Simulation summary

Formula; Symmetry; Case; lab value; Method; Remark; Result
MoP; P-6m2; at 16 GPa; -; LDA; -; "density of states within about 0.2 eV of the Fermi level 0.331 states/eV per atom; mean Fermi velocity 7.105 10⁵ m/s"
AlPt; No. 221; on the lattice of ScPt; -; PBEsol; -; "density of states within about 0.2 eV of the Fermi level 0.380 states/eV per atom; Drude plasma energy (mean over directions) 7.338 eV; resistivity times mean free path, ρλ (mean over directions) 9.029 10⁻¹⁶ Ω m²"
OsTi; No. 221; on the lattice of HfOs; -; LDA; -; density of states within about 0.2 eV of the Fermi level 0.236 states/eV per atom
TaTiMoP3; P3m1; -; -; r2SCAN; -; "density of states within about 0.2 eV of the Fermi level 0.372 states/eV per atom; shear modulus (Hill average) 111.7 GPa; Young's modulus (Hill average) 279.4 GPa; elastic constant C11 265.2 GPa; elastic constant C12 110.5 GPa; elastic constant C13 146.2 GPa"
cubic Al3Zr; -; -; Al3Zr (tetragonal, I4/mmm): Young's modulus 196 GPa; PBEsol; -; "density of states within about 0.2 eV of the Fermi level 0.447 states/eV per atom; shear modulus (Hill average) 71.33 GPa; Young's modulus (Hill average) 175.8 GPa; elastic constant C11 189.5 GPa; elastic constant C12 69.27 GPa; elastic constant C44 79.97 GPa"
L12 Pt3Sn; Pm-3m; -; -; r2SCAN; -; "density of states within about 0.2 eV of the Fermi level 0.274 states/eV per atom; mean Fermi velocity 3.291 10⁵ m/s"
IrO2; No. 136; -; -; r2SCAN; -; density of states within about 0.2 eV of the Fermi level 0.473 states/eV per atom
VNbCP; R3m; -; -; PBE; -; "density of states within about 0.2 eV of the Fermi level 0.598 states/eV per atom; mean Fermi velocity 3.380 10⁵ m/s"
rock-salt HfN; -; -; -; r2SCAN; -; "density of states within about 0.2 eV of the Fermi level 0.294 states/eV per atom; mean Fermi velocity 11.20 10⁵ m/s"
fcc Au; -; -; -; WC; -; "density of states within about 0.2 eV of the Fermi level 0.274 states/eV per atom; mean Fermi velocity 13.87 10⁵ m/s"
AlB2-type B2Nb; -; -; -; PBE; -; "density of states within about 0.2 eV of the Fermi level 0.345 states/eV per atom; mean Fermi velocity 8.128 10⁵ m/s"
TiWRuNi; F-43m; -; -; PBE; -; "density of states within about 0.2 eV of the Fermi level 1.156 states/eV per atom; mean Fermi velocity 2.129 10⁵ m/s"
beta-Sn; I41/amd; at 3 GPa; -; LDA; -; "density of states within about 0.2 eV of the Fermi level 0.435 states/eV per atom; mean Fermi velocity 13.52 10⁵ m/s; Drude plasma energy (mean over directions) 9.495 eV; Drude plasma energy (in the basal plane) 9.754 eV; Drude plasma energy (along c) 8.954 eV; resistivity times mean free path, ρλ (mean over directions) 8.019 10⁻¹⁶ Ω m²"
In4Sr; No. 139; -; -; PBEsol; -; density of states within about 0.2 eV of the Fermi level 0.274 states/eV per atom
Na2Zn; I4/mcm; on the lattice of Na2Au; -; PBEsol; -; "density of states within about 0.2 eV of the Fermi level 0.400 states/eV per atom; Drude plasma energy (mean over directions) 6.333 eV; Drude plasma energy (in the basal plane) 5.111 eV; Drude plasma energy (along c) 8.250 eV; resistivity times mean free path, ρλ (mean over directions) 11.95 10⁻¹⁶ Ω m²; resistivity times mean free path, ρλ (in the basal plane) 16.41 10⁻¹⁶ Ω m²"
L10 CuNi; -; -; -; PBE; doubtful; density of states within about 0.2 eV of the Fermi level 1.210 states/eV per atom
W2Si3; I4/mmm; on the lattice of W2Al3; -; LAK; -; density of states within about 0.2 eV of the Fermi level 0.592 states/eV per atom
Y2C; R-3m; -; -; PBEsol; -; "density of states within about 0.2 eV of the Fermi level 0.917 states/eV per atom; mean Fermi velocity 2.226 10⁵ m/s; Drude plasma energy (mean over directions) 2.564 eV; Drude plasma energy (in the basal plane) 2.883 eV; Drude plasma energy (along c) 1.761 eV; resistivity times mean free path, ρλ (mean over directions) 18.14 10⁻¹⁶ Ω m²"
LuNi2 Laves phase; No. 227; -; -; r2SCAN; -; density of states within about 0.2 eV of the Fermi level 0.595 states/eV per atom
AgAl; No. 156; on the lattice of AgIn; -; PBE; doubtful; "density of states within about 0.2 eV of the Fermi level 0.376 states/eV per atom; mean Fermi velocity 8.852 10⁵ m/s"
SiSr; No. 63; -; -; r2SCAN; -; "density of states within about 0.2 eV of the Fermi level 0.295 states/eV per atom; Drude plasma energy (mean over directions) 2.268 eV; resistivity times mean free path, ρλ (mean over directions) 45.81 10⁻¹⁶ Ω m²"
KSe3Ta; No. 221; -; -; PBE; -; density of states within about 0.2 eV of the Fermi level 0.441 states/eV per atom
GaHgO2; No. 194; -; -; r2SCAN; -; density of states within about 0.2 eV of the Fermi level 0.411 states/eV per atom
LaPt2; No. 227; on the lattice of YPt2; -; r2SCAN; -; "density of states within about 0.2 eV of the Fermi level 0.349 states/eV per atom; Drude plasma energy (mean over directions) 3.203 eV; resistivity times mean free path, ρλ (mean over directions) 23.54 10⁻¹⁶ Ω m²"
cubic CTa; -; +1% biaxial strain in the (001) plane; -; revPBE; -; "density of states within about 0.2 eV of the Fermi level 0.318 states/eV per atom; mean Fermi velocity 9.495 10⁵ m/s; energy relative to the unstrained cell 5.962 meV/atom; mean in-plane stress, positive in tension 7.702 GPa"
HfN4Nb2Zr; No. 187; on the lattice of HfTaNb2N4; -; PBE; -; density of states within about 0.2 eV of the Fermi level 0.356 states/eV per atom
WMo5Pt2; P-4m2; -; -; r2SCAN; -; density of states within about 0.2 eV of the Fermi level 0.888 states/eV per atom
C15 LaNi2; Fd-3m; -; -; r2SCAN; -; density of states within about 0.2 eV of the Fermi level 0.552 states/eV per atom
TaMoN2; P-6m2; on the lattice of VMoN2; -; r2SCAN+SOC; -; density of states within about 0.2 eV of the Fermi level 0.330 states/eV per atom
CGeTi2 MAX phase; No. 194; -; -; LDA; -; density of states within about 0.2 eV of the Fermi level 0.394 states/eV per atom
γ-AlTi; No. 123; -2.4% uniaxial strain along [110], other dimensions held; -; PBEsol; -; "density of states within about 0.2 eV of the Fermi level 0.898 states/eV per atom; mean Fermi velocity 3.743 10⁵ m/s; Drude plasma energy (mean over directions) 5.071 eV; resistivity times mean free path, ρλ (mean over directions) 8.359 10⁻¹⁶ Ω m²; energy relative to the unstrained cell 4.821 meV/atom; uniaxial stress, positive in tension -4.153 GPa"
Ba2N; R-3m; -; -; PBEsol; -; "density of states within about 0.2 eV of the Fermi level 0.667 states/eV per atom; mean Fermi velocity 2.785 10⁵ m/s"